DFT results

According to vdW-DF-cx, CsCrTe2 (space group C2/m) has a magnetic moment of 0.8 μB per atom.